DFT results

At the BEEF-vdW level, Ba<sub>2</sub>CoNaN in P4/mmm shows a C33 of 162.0 GPa, a C44 of 16.49 GPa, a VRH Poisson's ratio of 0.271, a longitudinal sound velocity v<sub>l</sub> (polycrystalline) of 3.777 km/s, a transverse wave speed c<sub>T</sub> in a polycrystalline solid of 2.118 km/s and a Θ<sub>D</sub> (elastic) of 236.9 K. At the HISS level, CoZn<sub>3</sub> in I4/mmm shows a calculated bandgap energy of 0.00 eV.